BEEF-vdW on rescaled rev-vdW-DF2 geometries run on Ru(0001) with one top-layer Ru atom replaced by O, optimized geometry has O off its nominal site (remark: the same calculation in rev-vdW-DF2 missed its lab check on pure metals) finished: O_Ru defect formation energy with chemical potentials from gas-phase H2O minus H2 for O and the elemental solid for Ru = 0.98 eV, segregation energy relative to the equivalent site 4.2 Å below the surface (negative if this site is favored) = -2.88 eV
B2GP-PLYP-D3(BJ)//ωB97X-D3(BJ) run on e + BClI → Cl + BI+ + 2e (dissociative ionization, gas phase) (remark: not checked against measurements) finished: thermodynamic threshold energy at 0 K = 12.83 eV
HSE06 on r2SCAN geometries run on amorphous InGaZnO4 (a-InGaZnO4), O atom (bonded to 1 In, 1 Ga and 1 Zn; 2.98 Å from the defect) at an O vacancy holding one H (charge -1; as H on metal; the missing O was bonded to 1 In, 2 Ga and 1 Zn; nearest metals Zn at 1.8 Å, Ga at 2.2 Å, Ga at 2.4 Å, In at 2.5 Å and Ga at 2.9 Å) (remark: such values missed their lab check; a learned potential made the glass; it may ionize in a larger cell; metals trap two of the electrons, and in HSE06 such forms are almost never as stable as charge +1; includes a lasting rearrangement of the glass) finished: NQCC C_Q for ¹⁷O = 5.36 MHz
ωB97X-D3(BJ) run on gaseous Ir(Me-amd)⁺, doublet, cation of: (N,N'-dimethylacetamidinato)iridium finished: zero-point energy = 3.590 eV
r2SCAN+rVV10//rev-vdW-DF2 run on Mo(HBr)(NH2)Br2 adsorbed on the Mo/N-terminated (001) surface of β-Mo2N (remark: the same calculation in rev-vdW-DF2 missed its lab check; some starts fell apart, so it may be short-lived) finished: formation energy ΔEf with respect to solid molybdenum and gaseous HBr, NH3 and H2 = -4.82 eV
LAK on r2SCAN geometries run on amorphous In-Ga-Zn oxide (In:Ga:Zn = 1:3:2), O atom (bonded to 1 In, 1 Ga and 2 Zn; 2.93 Å from the defect) at an O vacancy holding one H (charge +1; as H on metal; the missing O was bonded to 1 In, 1 Ga and 1 Zn; nearest metals Zn at 1.7 Å, Ga at 2.0 Å, In at 2.6 Å, Ga at 3.1 Å and Ga at 3.2 Å) (remark: such values missed their lab check; a learned potential made the glass) finished: NQCC C_Q for ¹⁷O = -2.32 MHz
HSE06 on r2SCAN geometries run on amorphous indium-zinc oxide (1:3 In:Zn), Zn atom (bonded to 4 O; 2.84 Å from the defect) at an O vacancy (charge +2; the missing O was bonded to 1 In and 4 Zn; nearest metals Zn at 2.0 Å, Zn at 2.0 Å, In at 2.3 Å, Zn at 2.8 Å and Zn at 2.9 Å) (remark: such values missed their lab check; a learned potential made the glass) finished: electric quadrupole interaction constant C_Q(⁶⁷Zn) = 24.0 MHz
r2SCAN meta-GGA run on amorphous gallium-zinc oxide (1:2 Ga:Zn), O atom (bonded to 4 Zn; 3.12 Å from the defect) at interstitial H (charge -1; as a hydroxyl; nearest metals Ga at 2.3 Å, Ga at 2.5 Å, Ga at 2.6 Å, Zn at 3.1 Å and Zn at 3.1 Å) (remark: not checked against measurements; a learned potential made the glass; metals trap two of the electrons, and in HSE06 such forms are almost never as stable as charge +1; without the cell's charged background, about 0.2 eV higher per unit of positive charge; with the core hole its sign may differ) finished: initial-state O 1s core-level binding energy shift relative to the O average in the defect-free film = -0.35 eV, initial-state O 1s core-level binding energy shift relative to the same atom in the defect-free structure = -0.15 eV
DD-r2SCAN run on hexagonal lanthanum oxide, vacancy–hydrogen defect pair (Vac_O–H_i), most stable configuration of each charge state (remark: the spin is unsure; not checked against measurements) finished: trace of the relaxation volume tensor for q = -2, EF at the VBM = 6.0 Å^3, relaxation volume ΔV_rel of the -2 charge state, Fermi energy at the conduction band edge = 5.0 Å^3
PW6B95-D3(BJ)//ωB97X-D3(BJ) run on gas-phase reaction Si(CH3)3(N(CH3)2) + SiCl(OSiH3)3 → SiCl(CH3)3 + Si(OSiH3)3(N(CH3)2), second reactant: a molecular model of a chloride; surface modeled: silica (remark: not checked against measurements) finished: molar reaction enthalpy ΔrH at T = 298 K = -31.8 kJ mol⁻¹
HSE06 on r2SCAN geometries run on extra Ru atom in amorphous fluorosilicate glass (SiOF) with 7% F, charge state q = 0, lowest-energy site per supercell, averaged over supercells (remark: not checked against measurements; the glass is a bond-switching model) finished: E_sol (ref. free Ru atom) = -0.59 eV
ωB97M-V//ωB97X-D3(BJ) run on gas-phase protolysis Mo(N(CH3)2)4 + CH3OH → Mo(N(CH3)2)3(CH3O) + HN(CH3)2 finished: Eckart transmission coefficient for the highest-energy transition state at 100 °C = 1.7, Eckart transmission coefficient for the highest-energy transition state at 200 °C = 1.4, Eckart transmission coefficient for the highest-energy transition state at 300 °C = 1.3, Eckart transmission coefficient for the highest-energy transition state at 400 °C = 1.2
DFT-LDA run on B-doped wurtzite Al0.75Sc0.25N with B on 8.33% of cation sites, (0001) film, in-plane biaxial strain 0%, a single quasi-random Al32Sc12B4N48 configuration (remark: not checked against measurements) finished: static dielectric constant in the c-plane, strain-clamped = 10.25, ε∥(0) for E ∥ c at fixed strain = 12.81
harmonic transition-state theory on rev-vdW-DF2 run on the reaction SiH2N(CH3)2* → N(CH3)2* + SiH2* on Sc/Si-terminated ScSi(010) (axes c < a < b) (remark: this method missed its lab check on barriers; the program warned about an electronic state; no saddle, as the path falls straight to the products) finished: log10 k_fwd (s⁻¹) at 200 °C = 11.2, log10 k_fwd (s⁻¹) at 300 °C = 11.5, log10 k_fwd (s⁻¹) at 400 °C = 11.6, log10 of the backward rate constant in site⁻¹ s⁻¹ at 300 °C and unit coverages = 8.8
r2SCAN+rVV10//rev-vdW-DF2 run on CF2O* → CF2* + O* on Cu(111) (remark: not checked against measurements) finished: surface reaction energy ΔE, each adsorbate in its own cell = 0.98 eV
r2SCAN+rVV10 run on Ru/GaN(10-10) (single adatom, bare surface) (remark: this method missed its lab check on metal adatoms) finished: adatom binding energy relative to the free atom (negative = bound) = -2.984 eV
RPBE run on Si on the Sc sublattice at the Σ5 (310)[001] symmetric tilt GB of Cu3Au-type Al3Sc, one solute per 1.06 nm² of boundary area (remark: not checked against measurements) finished: min E_seg vs. substitutional solute in bulk Al3Sc (E_seg < 0: segregation favored) = -1.24 eV
r2SCAN-D4//PBE0-D3(BJ) run on gas-phase reaction MoF5 → MoF4 + F finished: bond dissociation enthalpy, ΔH_298 = 424.3 kJ mol⁻¹
r2SCAN ΔSCF on r2SCAN+rVV10 geometries run on HfO2 (amorphous, 6.7 surface OH per nm²), O atom (in C2F3O2; bonded to C, and to Hf of the surface; one of 2 alike) of reacted CF3COOH (split into C2F3O2 (on Hf) and H (on O)), adsorbed at an areal density of 0.84/nm² (remark: its lab check passed, but had no case like this; one small patch, and a learned potential made the glass; other products may be lower) finished: O 1s binding energy (referenced to the vacuum level of the adsorbate-free surface, calibrated to one measured line) = 536.85 eV, O 1s CLS relative to the substrate component = 2.51 eV, initial-state O 1s chemical shift referenced to the substrate signal = 1.34 eV, final-state (screening) contribution to the O 1s binding energy shift from the substrate line = 1.17 eV
rev-vdW-DF2 run on C on B's site beside C on N's site in free-standing monolayer h-BN (remark: not checked against measurements) finished: formation energy when neutral (from graphite, α-B and N2 gas) = 4.68 eV
ωB97X-D3(BJ) run on gaseous LuBr2⁺, singlet, cation of: lutetium dibromide finished: Lu–Br distance (center to ligand) = 2.441 Å, Br-Lu-Br bond angle = 116 degrees
r2SCAN on r2SCAN+rVV10 geometries run on hydroxylated α-cristobalite SiO2(101) (single silanols, 4.9 OH/nm²), adsorbed product of the step O-AlMe(OiPr)* + H → O-AlMe(OCMe2)* + H2 (earlier: AlMe2(OiPr) monomer binds at O-H and loses Me as CH4), adsorbed at an areal density of 0.61/nm² (remark: the product may have lower forms) finished: vacuum level (VL) shift due to the adsorbate, referenced to the adsorbate-free surface = -0.08 eV
r2SCAN+rVV10 run on beta-Si3N4 (0001) surface, 6.0 NH2/nm² + 6.0 NH/nm², reaction N-H* + SiH3(NSi2H6) → N-SiH3* + disilazane (first ligand exchange), surface supercell of 1.50 nm² (remark: not checked against measurements) finished: E_ads before reaction (negative = bound) = -0.48 eV, reaction energy after desorption of the gaseous product, relative to the separated reactants = -0.17 eV, energy change from separated reactants to products still adsorbed on the surface = -0.56 eV, energy needed to release the adsorbed product into the gas phase = 0.40 eV
r2SCAN ΔSCF on r2SCAN+rVV10 geometries run on Al2O3 (amorphous, 7.2 surface OH per nm²), C atom (in CH3O3S; bonded to 3 H and S) of reacted MeSO3H (split into CH3O3S (on Al) and H (on O)), adsorbed at an areal density of 0.90/nm² (remark: its lab check passed, but had no case like this; one small patch, and a learned potential made the glass; the surface is metastable, as it has a lower form; other products may be lower) finished: C 1s binding energy (referenced to the vacuum level of the adsorbate-free surface, calibrated to one measured line) = 291.39 eV